DFT results

CuK$_2$S$_4$V (No. 70)
functional: r²SCAN+rVV10
dω/dP of the highest-frequency phonon: 5.4 cm-1/GPa
mode Grüneisen parameter of the highest-frequency phonon: 0.27
minimum of −∂ln ω$_i$/∂ln V over modes with ω$_i$ ≥ 50 cm-1: 0.2
bulk modulus: 24 GPa

skutterudite CoP$_3$
functional: r²SCAN
dω/dP of the highest-frequency phonon: 3.6 cm-1/GPa
mode Grüneisen parameter of the highest-frequency phonon: 1.17
minimum of −∂ln ω$_i$/∂ln V over modes with ω$_i$ ≥ 50 cm-1: 0.24
bulk modulus: 158 GPa
experimental value: bulk modulus = 152 GPa (skutterudite)